Calculated properties

crystal, symmetry, functional, remark, result
Cu4Mg2SiGeSe3S5, Cm, PET-OMAD-S+D3(BJ) (machine-learned potential), -, shear modulus (Hill average) 23.77 GPa; Young's modulus (Hill average) 64.81 GPa; highest zone-centre vibration of the computed cell 500.6 cm⁻¹; energy of mixing from Cu4Mg2SiGeS8 and Cu4Mg2SiGeSe8 in the Amm2 structure 2.124 meV/atom; Poisson's ratio (Hill average) 0.363; longitudinal speed of sound in a polycrystal 5.037 km/s
monoclinic Sr4NiPd3Se8, "C2/m, no. 12", SevenNet-0 (machine-learned potential), -, shear modulus (Hill average) 13.56 GPa; Young's modulus (Hill average) 35.98 GPa; highest zone-centre vibration of the computed cell 227.2 cm⁻¹; energy of mixing from SrPdSe2 and SrNiSe2 in the Cmcm structure -0.429 meV/atom; Poisson's ratio (Hill average) 0.327; longitudinal speed of sound in a polycrystal 3.120 km/s
orthorhombic V2HfMoO8, "Cmm2, no. 35", PET-OMat-S (machine-learned potential), doubtful: it relaxed to a cell whose proportions differ from the given one's by over 8%, shear modulus (Hill average) 88.35 GPa; Young's modulus (Hill average) 233.0 GPa; Poisson's ratio (Hill average) 0.318; longitudinal speed of sound in a polycrystal 7.333 km/s; transverse speed of sound in a polycrystal 3.786 km/s; elastic Debye temperature 562.0 K
tetragonal SrCaAg, "I4mm, no. 107", PET-OMat-S (machine-learned potential), -, shear modulus (Hill average) 11.41 GPa; Young's modulus (Hill average) 29.15 GPa; elastic constant C11 39.83 GPa; elastic constant C12 12.96 GPa; elastic constant C13 14.43 GPa; elastic constant C33 33.81 GPa
tetragonal Fe2Co2Pd, "I4/mmm, no. 139", EAM (force field), -, shear modulus (Hill average) 58.15 GPa; Young's modulus (Hill average) 157.6 GPa; elastic constant C11 219.1 GPa; elastic constant C12 169.6 GPa; elastic constant C13 168.0 GPa; elastic constant C33 193.2 GPa
tetragonal V5RhPt4, "P4/mmm, no. 123", PET-OMat-S (machine-learned potential), -, shear modulus (Hill average) 122.8 GPa; Young's modulus (Hill average) 312.2 GPa; elastic constant C11 470.8 GPa; elastic constant C12 58.32 GPa; elastic constant C13 157.4 GPa; elastic constant C33 359.5 GPa
FeCoNi8, P4/m, EAM (force field), -, shear modulus (Hill average) 76.95 GPa; Young's modulus (Hill average) 200.9 GPa; highest zone-centre vibration of the computed cell 316.6 cm⁻¹; energy of mixing from CoNi4 and FeNi4 in the I4/m structure -0.218 meV/atom; Poisson's ratio (Hill average) 0.305; longitudinal speed of sound in a polycrystal 5.576 km/s
Ta8NbV5, Pm, PET-OMat-S (machine-learned potential), -, shear modulus (Hill average) 27.26 GPa; Young's modulus (Hill average) 77.76 GPa; highest zone-centre vibration of the computed cell 211.0 cm⁻¹; energy of mixing from Ta4Nb3 and Ta4V3 in the R-3m structure 6.590 meV/atom; Poisson's ratio (Hill average) 0.426; longitudinal speed of sound in a polycrystal 4.070 km/s
CdSnAsSb, I212121, PBEsol, -, shear modulus (Hill average) 20.15 GPa; Young's modulus (Hill average) 53.00 GPa; Poisson's ratio (Hill average) 0.315
IrCo11, P-6m2, MACE-MPA-0 (machine-learned potential), -, shear modulus (Hill average) 97.54 GPa; Young's modulus (Hill average) 253.2 GPa; elastic constant C11 359.2 GPa; elastic constant C12 155.0 GPa; elastic constant C13 114.9 GPa; elastic constant C33 391.1 GPa
YSc2InN4, P2/m, PET-OMat-S+D3(BJ) (machine-learned potential), -, shear modulus (Hill average) 118.2 GPa; Young's modulus (Hill average) 292.0 GPa; Poisson's ratio (Hill average) 0.235; longitudinal speed of sound in a polycrystal 7.635 km/s; transverse speed of sound in a polycrystal 4.492 km/s; elastic Debye temperature 640.5 K
monoclinic HfSn3S4Se4, "Cm, no. 8", MACE-MPA-0+D3(BJ) (machine-learned potential), -, shear modulus (Hill average) 20.47 GPa; Young's modulus (Hill average) 51.59 GPa; Poisson's ratio (Hill average) 0.260